Formula	System	Functional	Remark	Site-averaged Sr polar displacement δ_a [angstrom]	Mean Sr polar displacement ⟨u_b⟩ [angstrom]	Average c-axis polar displacement of strontium atoms [angstrom]	P_ion (formal charges) [μC/cm2]
Be-doped rock-salt SrO (4 Be replacing Sr in 16 formula units)	one SQS supercell relaxed to zero stress, P1 symmetry, pseudocubic a ≤ b ≤ c	DFT-PBEsol	not checked against measurements; includes local shifts around the defects	0.027	0.076	0.039	14.9